According to r2SCAN, tetragonal lanthanum vanadate (+1.5% (001) biaxial strain) has a strain-induced change in total energy of 3.545 meV/atom and a ⟨σ∥⟩ (tension positive) of 2.662 GPa. At the RPA@r2SCAN level, AlSiSbN4 (R3) shows a formation energy from the elements of -0.25 eV atom⁻¹. At the HSE06 level, K2CdCl4 (C2/m, monoclinic) (remark: doubtful: it includes the strain energy of another functional's geometry) shows a formation energy from the elements of -1.69 eV atom⁻¹. At the rev-vdW-DF2 level, In2Zn2O5 (P-3m1, trigonal) (remark: doubtful) shows a unit-cell edge length c of 11.95 Å. At the DD-RSH-CAM level, Rb2CaMgSb2 (P-4m2, tetragonal) (in the Rb2CaMgBi2 lattice) shows a computed minimum direct band gap of 1.779 eV. According to DD-r2SCANH, InGa2Al3As6 (P3m1, trigonal) (-1.6% [11-20] uniaxial strain) has a computed minimum direct band gap of 1.399 eV. At the r2SCAN+rVV10 level, W3Se2Te4 (P3m1) (+1.6% uniaxial strain along [1-100]) shows a conduction-band effective mass of 0.43 m₀. At the LDA level, RuPd5 (C2/m, monoclinic) shows a DOS within ~0.2 eV of EF of 1.606 states/eV per atom. According to B1WC, C14H18Br2N2Pd (P-1, triclinic) (at 2 GPa) has a computed minimum direct band gap of 3.716 eV. According to SevenNet-0 (machine-learned potential), InPbTe2 (P4/mmm) has a volume per atom of 33.3 Å³ per atom. At the r2SCAN level, UBi2O6 (P-3m1, trigonal) (+3% (0001) biaxial strain) shows a hole effective mass (harmonic mean over directions) of 1.785 m₀, a strain-induced change in total energy of 18.36 meV/atom and a ⟨σ∥⟩ (tension positive) of 6.791 GPa. According to PET-MAD-S 1.6 (machine-learned potential), InAlBAs3 (P3m1, trigonal) (ordered, space group P3m1, 33% unlike pairs) has a volume per atom of 21.4 Å³ per atom. According to MACE-MPA-0 (machine-learned potential), Ta2Ru3 (C2/m, monoclinic) has a formation energy from the elements of -0.16 eV atom⁻¹. At the PBEsol level, Sn2Se3Te (P-6m2) (on the lattice of Ti2Se3Te) shows a DOS within ~0.4 eV of EF of 0.508 states/eV per atom. According to PET-OMat-S (machine-learned potential), Pt5CdSi (P4/mmm) (remark: without LO-TO splitting) has a maximum zone-center phonon frequency (no LO-TO splitting) of 346 cm⁻¹. According to r2SCAN, In4Cd3 (R-3m, rhombohedral) has a mass per unit volume of 7.472 g cm⁻³ and a mean NN distance of 3.100 Å. At the HISS level, TlSe-type InGaSe2 (I4/mcm) (+2.4% uniaxial strain along [110], other dimensions held) shows a computed electronic band gap of 0.42 eV. According to PBEsol, YFeCd5 (P4/mmm) (+1.6% biaxial strain in the (110) plane, other dimensions held) (remark: not the ground state) has a DOS within ~0.4 eV of EF of 0.865 states/eV per atom, a highest spin magnetic moment among all atomic sites of 2.615 μ_B, a strain-induced change in total energy of 5.257 meV/atom and a ⟨σ∥⟩ (tension positive) of 2.258 GPa. According to LDA, MnNiCl6 (P-31m, trigonal) has a highest spin magnetic moment among all atomic sites of 2.587 μ_B. At the HSE06 level, Yb2PdAuSb2 (P-4m2, tetragonal) shows a DOS within ~0.2 eV of EF of 0.420 states/eV per atom. According to PBEsol, FeCo3Ag (Cmcm, orthorhombic) has a longitudinal sound speed in the polycrystalline material of 5.508 km s⁻¹, a transverse sound velocity vt of the polycrystalline aggregate of 2.796 km s⁻¹ and an elastic-constant Debye temperature TD of 409.2 K. At the r2SCAN+rVV10 level, C10H2F4O2Se (P-1, triclinic) shows a conduction-band effective mass of 1.06 m₀. According to rVV10, VSn3S7Se (P3m1, trigonal) (-3% (0001) biaxial strain) has a lattice parameter a of 3.576 Å, a unit-cell edge length c of 23.82 Å, a mass per unit volume of 4.471 g cm⁻³, a mean NN distance of 2.556 Å, a shortest Sn–neighbor distance in the first coordination shell of 2.575 Å and a distance from tin to the furthest atom in its first coordination sphere of 2.692 Å. According to PBEsol, Cs3Ag2I (P4/mmm, tetragonal) has a volume per atom of 42.6 Å³ per atom. According to HSE06@PBE, InAlS3 (P63/mmc, hexagonal) (+2% biaxial strain parallel to (10-10), zero out-of-plane strain) has a computed minimum direct band gap of 1.893 eV. At the r2SCAN level, USSe (Pnma, orthorhombic) (+1% [100] uniaxial strain) shows a volume per atom of 22.4 Å³ per atom. According to LDA, Sc3CuO (Cmcm, orthorhombic) (at 6 GPa) has a DOS within ~0.2 eV of EF of 0.860 states/eV per atom. At the CHGNet 0.3.0 (machine-learned potential) level, BaMnFeP2O8 (R3) (remark: not the ground state) shows a compression modulus of 45 GPa. At the AM05 level, Ca2LaAg2In7 (R-3m, rhombohedral) (remark: doubtful: it includes the strain energy of another functional's geometry) shows a formation energy from the elements of -0.33 eV atom⁻¹. At the LDA level, CoSc2O (R-3m, rhombohedral) (-1% [0001] uniaxial strain) shows a computed electronic band gap of 0.00 eV. At the MACE-MPA-0 (machine-learned potential) level, NbCo2Al6 (Fmmm) shows a volume per atom of 14.1 Å³ per atom. At the MACE-MPA-0 (machine-learned potential) level, MoRu5Si4 (P4/mmm, tetragonal) shows a single-crystal elastic constant C44 of 109.2 GPa, a Poisson's ratio (Hill) of 0.314, a longitudinal sound speed in the polycrystalline material of 7.274 km s⁻¹, a transverse sound velocity vt of the polycrystalline aggregate of 3.785 km s⁻¹ and an elastic-constant Debye temperature TD of 535.6 K.